Computed values

With r2SCAN, we obtain for hexagonal MgNi3Si2 [#191] a second-order elastic constant C11 of 234 GPa, a second-order elastic constant C12 of 89.7 GPa, a second-order elastic constant C13 of 118 GPa, a second-order elastic constant C33 of 356 GPa and a second-order elastic constant C44 of 90.0 GPa.
Calculations on monoclinic Ni8B2As [#12] with r2SCAN yield a spectral reflectance R(λ) at 450 nm of 53 %, a spectral reflectance R(λ) at 550 nm of 58 %, a spectral reflectance R(λ) at 633 nm of 61 % and a spectral reflectance R(λ) at 650 nm of 62 %.
Calculations on Fe4Co3 [I4/mmm] with r2SCAN yield an average QTAIM charge of Fe of 0.20 e and an average QTAIM charge of Co of -0.26 e.
With r²SCAN+rVV10, we obtain for triclinic C24H16F4I2N2 [#2] a K0 of 16 GPa.